## A-type La2O3, Co_{La} center, charge -1, spin 3/2, about C3v symmetry, nucleus: La with 7 O at 2.33 to 2.81 Å, 3.3 Å from the atom with the most spin, mean of 3 alike
r²SCAN on HSE06 geometries results
remark: hardly checked against measurements for such a metal; the isotropic part lacks core polarization
isotropic part of the ¹³⁹La hyperfine tensor: -0.41 MHz
axial component T of the ¹³⁹La A-tensor (A∥ = a_iso + 2T): 0.25 MHz